Calculated properties

With transition-state theory on optB88-vdW//r2SCAN+rVV10, we obtain for the reaction SiMe3(NMe2) → C5H14NSi* + H* (by C-H scission; SiMe3(NMe2) = (dimethylamino)trimethylsilane) on clean Ru(0001) surface (1.01 nm² supercell, gas pressure 10 Pa) (remark: r2SCAN+rVV10 missed its lab check on sticking probabilities) a k_B T² d ln k/dT for the reaction from the adsorbed state at 250 °C of 0.35 eV, a log10(k/s⁻¹) from the adsorbed state at 250 °C of 8.6, a base-10 logarithm of the reverse rate coefficient in s⁻¹ at 250 °C of 3.9 and a decadic logarithm of the reaction probability per incident molecule at 250 °C of -0.1.

With transition-state theory on r2SCAN+rVV10, we obtain for the reaction MoO2Cl2 → MoOCl2* + O* at a full inhibitor layer of phenol (bound by phenol → C6H5O* + ½ H2; 2.6 per nm²) on clean Mo(110) surface (1.54 nm² supercell, gas pressure 10 Pa) (remark: not checked against measurements; from a constrained structure, not a true saddle; with estimated vibrations) a k_B T² d ln k/dT for the reaction from the adsorbed state at 400 °C of 0.24 eV, a lg(A/s⁻¹) for the forward reaction of the adsorbed reactant, T = 400 °C of 13.2, a log10(k/s⁻¹) from the adsorbed state at 400 °C of 11.4, a base-10 logarithm of the reverse rate coefficient in s⁻¹ at 400 °C of 7.8 and a log10 of the site-normalized forward reaction rate in s⁻¹ at 400 °C, treating the reaction as irreversible of 4.0.

With transition-state theory on optB88-vdW//r2SCAN+rVV10, we obtain for the reaction Ru(EtCp)(NC4H4) → C11H12NRu* + H* (by C-H scission; Ru(EtCp)(NC4H4) = (ethylcyclopentadienyl)(pyrrolyl)ruthenium) on clean Cu(111) surface (0.88 nm² supercell, gas pressure 10 Pa) (remark: r2SCAN+rVV10 missed its lab check on sticking probabilities; a lower, reacted state exists; crowded by its periodic images; with estimated vibrations) a k_B T² d ln k/dT for the reaction from the adsorbed state at 250 °C of 1.73 eV, a log10(k/s⁻¹) from the adsorbed state at 250 °C of -3.0, a base-10 logarithm of the reverse rate coefficient in s⁻¹ at 250 °C of 1.0 and a decadic logarithm of the reaction probability per incident molecule at 250 °C of -7.5.

Calculations on the reaction [C4H10O3P]H* + Hf(NMe2)4 → [C4H10O3P]Hf(NMe2)3* + HNMe2 (Hf(NMe2)4 = tetrakis(dimethylamido)hafnium) at a full inhibitor layer of butylphosphonic acid (bound by BuPO3H2 → PC4H10O3* + ½ H2; 5.4 per nm²), less one molecule per cell, on clean W(110) surface (1.48 nm² supercell, gas pressure 10 Pa) with transition-state theory on optB88-vdW//r2SCAN+rVV10 (remark: not checked against measurements; the reference layer relaxed to a lower form; with estimated vibrations) yield a k_B T² d ln k/dT for the reaction from the adsorbed state at 250 °C of 1.25 eV, a log10(k/s⁻¹) from the adsorbed state at 250 °C of -3.6 and a decadic logarithm of the reaction probability per incident molecule at 250 °C of -15.1.

Calculations on the reaction O-H* + Ru(cymene)(chd) → O-Ru(cymene)(chd·H)* (Ru(cymene)(chd) = (1,3-cyclohexadiene)(p-cymene)ruthenium) on SiOCH, modeled as methylated amorphous SiO₂ with 2.8 Si-CH₃ and 1.4 OH per nm² (1.45 nm² supercell, gas pressure 10 Pa) with transition-state theory on optB88-vdW//r2SCAN+rVV10 (remark: r2SCAN+rVV10 missed its lab check on sticking probabilities; a lower path may exist; one patch of a glass that a learned potential made; the slab may have a lower form) yield a k_B T² d ln k/dT for the reaction from the adsorbed state at 250 °C of 0.93 eV, a log10(k/s⁻¹) from the adsorbed state at 250 °C of 3.0, a base-10 logarithm of the reverse rate coefficient in s⁻¹ at 250 °C of 7.1 and a log10 of the site-normalized forward reaction rate in s⁻¹ at 250 °C, treating the reaction as irreversible of -1.3.

Calculations on the reaction O-H* + SiH3Cl → O-SiH3* + HCl on amorphous Al2O3 with 7.2 OH per nm² (1.11 nm² cell, gas at 10 Pa) with transition-state theory on optB88-vdW//r2SCAN+rVV10 (remark: r2SCAN+rVV10 missed its lab check on sticking probabilities; a higher saddle may lie on the way; includes a surface proton's move; one patch of a glass that a learned potential made; other bonds change too; the saddle may be that of another motion; the slab has a lower form) yield a k_B T² d ln k/dT for the reaction from the adsorbed state at 250 °C of 0.71 eV and a log10(k/s⁻¹) from the adsorbed state at 250 °C of 5.7.

Calculations on the reaction [C6H6N]* + Ru(dmbd)(CO)3 → [C6H6N]Ru(dmbd)(CO)2* + CO (Ru(dmbd)(CO)3 = tricarbonyl(2,3-dimethylbutadiene)ruthenium) at a full inhibitor layer of aniline (bound by aniline → C6H6N* + ½ H2; 4.5 per nm²), less one molecule per cell, on bare TiN(100) (1.78 nm² cell, gas at 10 Pa) with transition-state theory on optB88-vdW//r2SCAN+rVV10 (remark: not checked against measurements; an unconfirmed saddle; with estimated vibrations) yield a k_B T² d ln k/dT for the reaction from the adsorbed state at 250 °C of 2.28 eV, a log10(k/s⁻¹) from the adsorbed state at 250 °C of -8.9, a base-10 logarithm of the reverse rate coefficient in s⁻¹ at 250 °C of 3.5 and a decadic logarithm of the reaction probability per incident molecule at 250 °C of -21.9.

With transition-state theory on ωB97M-V//r2SCAN+rVV10, we obtain for the reaction N-H* + HfCp(OMe)3 → N-Hf(C5H5)(OMe)2* + MeOH (HfCp(OMe)3 = (cyclopentadienyl)trimethoxohafnium) at a full inhibitor layer of acetic acid (bound by AcOH + NH2* → C2H3O2* + NH3; 4.3 per nm²) on NH₂/NH-terminated amorphous Si₃N₄ (4.3 NH₂/nm², 4.3 NH/nm²) (1.16 nm² supercell, gas pressure 10 Pa) (remark: not checked against measurements; its edge-sharing tetrahedra may be unusually reactive; one patch of a glass that a learned potential made; the slab has a lower form; with estimated vibrations) a k_B T² d ln k/dT for the reaction from the adsorbed state at 250 °C of 1.39 eV, a log10(k/s⁻¹) from the adsorbed state at 250 °C of -0.3, a base-10 logarithm of the reverse rate coefficient in s⁻¹ at 250 °C of 9.1 and a decadic logarithm of the reaction probability per incident molecule at 250 °C of -15.5.

With transition-state theory on HSE06-D3(BJ)//r2SCAN+rVV10, we obtain for the reaction O-H* + MoO2(acac)2 → O-MoO2(acac)* + Hacac (MoO2(acac)2 = bis(acetylacetonato)dioxomolybdenum) on amorphous Ta2O5 with 4.7 OH per nm² (1.27 nm² cell, gas at 10 Pa) (remark: r2SCAN+rVV10 missed its lab check on sticking probabilities; a higher saddle may lie on the way; a lower path may exist; one patch of a glass that a learned potential made; the slab has a lower form) a k_B T² d ln k/dT for the reaction from the adsorbed state at 250 °C of 0.10 eV, a log10(k/s⁻¹) from the adsorbed state at 250 °C of 11.8, a base-10 logarithm of the reverse rate coefficient in s⁻¹ at 250 °C of 8.7 and a decadic logarithm of the reaction probability per incident molecule at 250 °C of 0.0.

With transition-state theory on HSE06-D3(BJ)//r2SCAN+rVV10, we obtain for the reaction [C4H10O3P]H* + Hf(NMe2)4 → [C4H10O3P]Hf(NMe2)3* + HNMe2 (Hf(NMe2)4 = tetrakis(dimethylamido)hafnium) at a full inhibitor layer of butylphosphonic acid (bound by BuPO3H2 + OH* → PC4H10O3* + H2O; 4.5 per nm²) on hydroxylated monoclinic ZrO₂(1̄11) with 4.5 bridging OH nm⁻² (1.33 nm² supercell, gas pressure 10 Pa) (remark: not checked against measurements; an unconfirmed saddle; the reference layer relaxed to a lower form; with estimated vibrations) a k_B T² d ln k/dT for the reaction from the adsorbed state at 250 °C of 0.56 eV, a log10(k/s⁻¹) from the adsorbed state at 250 °C of 4.5 and a decadic logarithm of the reaction probability per incident molecule at 250 °C of -8.6.

Calculations on the reaction Si-H* + PCl3 → Si-Cl* + PHCl2 on Si(110), with one H on each top Si atom (1.25 nm² cell, gas at 10 Pa) with transition-state theory on HSE06-D3(BJ)//r2SCAN+rVV10 (remark: r2SCAN+rVV10 missed its lab check on sticking probabilities) yield a k_B T² d ln k/dT for the reaction from the adsorbed state at 250 °C of 1.85 eV, a log10(k/s⁻¹) from the adsorbed state at 250 °C of -5.8, a base-10 logarithm of the reverse rate coefficient in s⁻¹ at 250 °C of -11.6 and a decadic logarithm of the reaction probability per incident molecule at 250 °C of -18.7.

Calculations on the reaction [C4H9S]* + Ru(tmm)(CO)3 → [C4H9S]Ru(tmm)(CO)2* + CO (Ru(tmm)(CO)3 = tricarbonyl(trimethylenemethane)ruthenium) at a full inhibitor layer of butanethiol (bound by BuSH + OH* → C4H9S* + H2O; 5.6 per nm²) on model native oxide of Cu: Cu₂O(100), bridging OH coverage 5.6 per nm² (1.43 nm² supercell, gas pressure 10 Pa) with transition-state theory on optB88-vdW//r2SCAN+rVV10 (remark: not checked against measurements; from a constrained structure, not a true saddle; with estimated vibrations) yield a k_B T² d ln k/dT for the reaction from the adsorbed state at 250 °C of 6.46 eV, a log10(k/s⁻¹) from the adsorbed state at 250 °C of -49.3 and a decadic logarithm of the reaction probability per incident molecule at 250 °C of -63.2.

With transition-state theory on optB88-vdW//r2SCAN+rVV10, we obtain for the reaction OH* + aniline → NHPh* + H2O on hexagonal La₂O₃(0001) surface with a hydroxyl density of 10.0 OH/nm² (1.20 nm² supercell, gas pressure 10 Pa) (remark: r2SCAN+rVV10 missed its lab check on sticking probabilities; includes a rearrangement of the surface; the slab has a lower form; the surface has many forms, and lower ones may exist) a k_B T² d ln k/dT for the reaction from the adsorbed state at 250 °C of 0.29 eV and a log10(k/s⁻¹) from the adsorbed state at 250 °C of 9.8.

Calculations on the reaction Ti(NMe2)4 → C8H23N4Ti* + H* (by C-H scission; Ti(NMe2)4 = tetrakis(dimethylamido)titanium) on clean Co(0001) surface (0.84 nm² supercell, gas pressure 10 Pa) with transition-state theory on rev-vdW-DF2//r2SCAN+rVV10 (remark: this method missed its lab check on sticking probabilities; crowded by its periodic images; with estimated vibrations) yield a k_B T² d ln k/dT for the reaction from the adsorbed state at 250 °C of 0.33 eV, a log10(k/s⁻¹) from the adsorbed state at 250 °C of 9.5, a base-10 logarithm of the reverse rate coefficient in s⁻¹ at 250 °C of 7.0 and a decadic logarithm of the reaction probability per incident molecule at 250 °C of 0.0.

Calculations on the reaction Cl* + BuSH → SBu* + HCl (BuSH = butanethiol) on m-HfO₂(1̄11) with surface chlorine in both bridging (6.9 nm⁻²) and terminal (2.3 nm⁻²) positions (1.31 nm² supercell, gas pressure 10 Pa) with transition-state theory on rev-vdW-DF2//r2SCAN+rVV10 (remark: this method missed its lab check on sticking probabilities; includes the strain of a crowded layer) yield a k_B T² d ln k/dT for the reaction from the adsorbed state at 250 °C of 1.62 eV, a log10(k/s⁻¹) from the adsorbed state at 250 °C of -4.5, a base-10 logarithm of the reverse rate coefficient in s⁻¹ at 250 °C of 1.0 and a decadic logarithm of the reaction probability per incident molecule at 250 °C of -17.9.

Calculations on the reaction MoO2Cl2 → MoO2Cl* + Cl* at a full inhibitor layer of aniline (bound by aniline → aniline*; 1.8 per nm²), less one molecule per cell, on clean Pt(111) surface (1.67 nm² supercell, gas pressure 10 Pa) with transition-state theory on optB88-vdW//r2SCAN+rVV10 (remark: not checked against measurements; with estimated vibrations) yield a k_B T² d ln k/dT for the reaction from the adsorbed state at 400 °C of 0.28 eV, a log10(k/s⁻¹) from the adsorbed state at 400 °C of 11.1, a base-10 logarithm of the reverse rate coefficient in s⁻¹ at 400 °C of 8.9 and a log10 of the site-normalized forward reaction rate in s⁻¹ at 400 °C, treating the reaction as irreversible of 4.2.